Simulation summary

Within r2SCAN+U, K<sub>2</sub>MoF<sub>5</sub> in C2/c is found to have a largest local moment of 1.73 μ_B, a volume magnetization μ<sub>0M</sub> of 0.00 T and a lowest energy among non-FM spin configurations, referenced to FM of -2 meV per magnetic atom. Within r2SCAN+rVV10, NbTe2 in P63/mmc (remark: the magnetic order is undecided) is found to have a largest local moment of 0.63 μ_B, a volume magnetization μ<sub>0M</sub> of 0.12 T, an absolute spin polarisation at the Fermi level of 30 % and a lowest energy among non-FM spin configurations, referenced to FM of 0.0 meV per magnetic atom. KAg<sub>7</sub>(P<sub>2</sub>O<sub>7</sub>)<sub>4</sub> in C2 was studied in r²SCAN, where its largest local moment equals 0.45 μ_B and its volume magnetization μ<sub>0M</sub> equals 0.00 T. ScIrO<sub>4</sub> in P2/c was studied in r²SCAN, where its largest local moment equals 0.70 μ_B, its volume magnetization μ<sub>0M</sub> equals 0.00 T, its absolute spin polarisation at the Fermi level equals 0.00 % and its lowest energy among non-FM spin configurations, referenced to FM equals -25 meV per magnetic atom. Ba<sub>17</sub>Cr<sub>12</sub>SnS<sub>36</sub> in P1 was studied in HSE (remark: the magnetic order is undecided), where its largest local moment equals 2.90 μ_B, its volume magnetization μ<sub>0M</sub> equals 0.04 T and its lowest energy among non-FM spin configurations, referenced to FM equals -16 meV per magnetic atom. BiTiRuO6 in P312 was studied in r²SCAN, where its largest local moment equals 1.54 μ_B, its volume magnetization μ<sub>0M</sub> equals 0.00 T and its lowest energy among non-FM spin configurations, referenced to FM equals -36 meV per magnetic atom. MgCr2O4 in Fd-3m was studied in r²SCAN, where its largest local moment equals 2.41 μ_B, its volume magnetization μ<sub>0M</sub> equals 0.00 T and its lowest energy among non-FM spin configurations, referenced to FM equals -40 meV per magnetic atom. In the lab, it shows an ordered moment of 2.63 μB (for Cr, 4.2 K). Within r²SCAN, MnGa<sub>2</sub>F<sub>6</sub> in Pnma is found to have a largest local moment of 4.21 μ_B, a volume magnetization μ<sub>0M</sub> of 0.00 T and a lowest energy among non-FM spin configurations, referenced to FM of -4 meV per magnetic atom. Sc4S in R-3m was studied in r²SCAN (remark: the magnetic order is undecided), where its largest local moment equals 0.54 μ_B, its volume magnetization μ<sub>0M</sub> equals 0.00 T, its absolute spin polarisation at the Fermi level equals 0.00 % and its lowest energy among non-FM spin configurations, referenced to FM equals -4 meV per magnetic atom. La17TiSn6O36 in P1 was studied in r²SCAN (remark: the magnetic order is undecided), where its largest local moment equals 0.54 μ_B, its volume magnetization μ<sub>0M</sub> equals 0.01 T and its lowest energy among non-FM spin configurations, referenced to FM equals 0.0 meV per magnetic atom. Within r²SCAN, Co<sub>3</sub>Pd<sub>4</sub> in I4/mmm is found to have a largest local moment of 2.26 μ_B, a volume magnetization μ<sub>0M</sub> of 0.91 T, an absolute spin polarisation at the Fermi level of 72 % and a lowest energy among non-FM spin configurations, referenced to FM of 12 meV per magnetic atom. Hg<sub>12</sub>Cd<sub>11</sub>AuO<sub>24</sub> in C2/m was studied in r²SCAN (remark: the magnetic order is undecided), where its largest local moment equals 0.45 μ_B, its volume magnetization μ<sub>0M</sub> equals 0.02 T, its absolute spin polarisation at the Fermi level equals 70 % and its lowest energy among non-FM spin configurations, referenced to FM equals 0.0 meV per magnetic atom. Ba<sub>2</sub>CuO<sub>2</sub>Cl<sub>2</sub> in I4/mmm was studied in r2SCAN+rVV10, where its largest local moment equals 0.50 μ_B and its volume magnetization μ<sub>0M</sub> equals 0.00 T. CeGa<sub>4</sub> in Imma was studied in r²SCAN, where its largest local moment equals 0.88 μ_B, its volume magnetization μ<sub>0M</sub> equals 0.00 T, its absolute spin polarisation at the Fermi level equals 0.00 % and its lowest energy among non-FM spin configurations, referenced to FM equals -11 meV per magnetic atom. TmIrO<sub>4</sub> in P2<sub>1</sub>/c was studied in r²SCAN (remark: 4f moments left out), where its largest local moment equals 0.69 μ_B, its volume magnetization μ<sub>0M</sub> equals 0.00 T and its lowest energy among non-FM spin configurations, referenced to FM equals -44 meV per magnetic atom. CeAsO in I4/mmm was studied in r²SCAN (remark: the magnetic order is undecided), where its largest local moment equals 0.69 μ_B, its volume magnetization μ<sub>0M</sub> equals 0.14 T, its absolute spin polarisation at the Fermi level equals 88 % and its lowest energy among non-FM spin configurations, referenced to FM equals 4 meV per magnetic atom. Within r2SCAN+U, Co(HCO2)2·2H2O in P21/c is found to have a largest local moment of 2.64 μ_B, a volume magnetization μ<sub>0M</sub> of 0.00 T and a lowest energy among non-FM spin configurations, referenced to FM of -2 meV per magnetic atom. Within r²SCAN, Sr<sub>2</sub>Co<sub>3</sub>O<sub>8</sub> in R-3m (remark: the magnetic order is undecided) is found to have a largest local moment of 0.78 μ_B, a volume magnetization μ<sub>0M</sub> of 0.00 T and a lowest energy among non-FM spin configurations, referenced to FM of -1 meV per magnetic atom. Ga<sub>8</sub>V<sub>7</sub>SbO<sub>24</sub> in C2/m was studied in r2SCAN+U (remark: the magnetic order is undecided), where its largest local moment equals 2.25 μ_B, its volume magnetization μ<sub>0M</sub> equals 0.17 T, its absolute spin polarisation at the Fermi level equals 100 % and its lowest energy among non-FM spin configurations, referenced to FM equals -8 meV per magnetic atom. MgVO3 in P-1 was studied in r2SCAN+U, where its largest local moment equals 0.74 μ_B, its volume magnetization μ<sub>0M</sub> equals 0.00 T and its lowest energy among non-FM spin configurations, referenced to FM equals -4 meV per magnetic atom. Nd<sub>5</sub>Co<sub>2</sub>O<sub>12</sub> in C2/m was studied in r²SCAN (remark: 4f moments left out; the magnetic order is undecided), where its largest local moment equals 1.05 μ_B, its volume magnetization μ<sub>0M</sub> equals 0.13 T, its absolute spin polarisation at the Fermi level equals 100 % and its lowest energy among non-FM spin configurations, referenced to FM equals 0.0 meV per magnetic atom. Within r²SCAN, GdICl2 in P21/m (remark: the magnetic order is undecided) is found to have a largest local moment of 6.98 μ_B, a volume magnetization μ<sub>0M</sub> of 0.68 T and a lowest energy among non-FM spin configurations, referenced to FM of 0.0 meV per magnetic atom. Within r²SCAN, TiTa<sub>2</sub>Fe<sub>8</sub>Al in R3m is found to have a largest local moment of 2.44 μ_B, a volume magnetization μ<sub>0M</sub> of 1.11 T, an absolute spin polarisation at the Fermi level of 5 % and a lowest energy among non-FM spin configurations, referenced to FM of 92 meV per magnetic atom. cubic GaMo<sub>4</sub>S<sub>8</sub> was studied in r²SCAN (remark: the magnetic order is undecided), where its largest local moment equals 0.18 μ_B, its volume magnetization μ<sub>0M</sub> equals 0.05 T and its lowest energy among non-FM spin configurations, referenced to FM equals 1 meV per magnetic atom. Sr<sub>3</sub>Zn<sub>3</sub>Ga in C2/m was studied in r²SCAN (remark: the magnetic order is undecided), where its largest local moment equals 0.02 μ_B, its volume magnetization μ<sub>0M</sub> equals 0.02 T and its absolute spin polarisation at the Fermi level equals 2 %. Within HSE, Gd7Ni8SbO16 in C2/m (remark: the magnetic order is undecided) is found to have a largest local moment of 6.88 μ_B, a volume magnetization μ<sub>0M</sub> of 0.93 T and a lowest energy among non-FM spin configurations, referenced to FM of -5 meV per magnetic atom. Within r²SCAN, CoZr<sub>32</sub>Te<sub>31</sub> in Cm (remark: the magnetic order is undecided) is found to have a largest local moment of 1.39 μ_B, a volume magnetization μ<sub>0M</sub> of 0.00 T, an absolute spin polarisation at the Fermi level of 13 % and a lowest energy among non-FM spin configurations, referenced to FM of 1 meV per magnetic atom. BaSrFe<sub>4</sub>O<sub>8</sub> in P-31m was studied in r2SCAN+U, where its largest local moment equals 3.65 μ_B, its volume magnetization μ<sub>0M</sub> equals 0.00 T and its lowest energy among non-FM spin configurations, referenced to FM equals -322 meV per magnetic atom. TiRuO<sub>4</sub> in Cmmm was studied in r²SCAN, where its largest local moment equals 1.05 μ_B, its volume magnetization μ<sub>0M</sub> equals 0.00 T, its absolute spin polarisation at the Fermi level equals 0.00 % and its lowest energy among non-FM spin configurations, referenced to FM equals -84 meV per magnetic atom. Within r2SCAN+D4, Sc2C in P-3m1 is found to have a largest local moment of 0.10 μ_B, a volume magnetization μ<sub>0M</sub> of 0.00 T, an absolute spin polarisation at the Fermi level of 0.00 % and a lowest energy among non-FM spin configurations, referenced to FM of -26 meV per magnetic atom. Within r2SCAN+D4, anti-CdCl2-type diyttrium carbide is found to have a largest local moment of 0.02 μ_B, a volume magnetization μ<sub>0M</sub> of 0.05 T and an absolute spin polarisation at the Fermi level of 5 %. GdGa<sub>4</sub> in Imma was studied in r²SCAN, where its largest local moment equals 7.09 μ_B, its volume magnetization μ<sub>0M</sub> equals 0.00 T, its absolute spin polarisation at the Fermi level equals 0.00 % and its lowest energy among non-FM spin configurations, referenced to FM equals -21 meV per magnetic atom.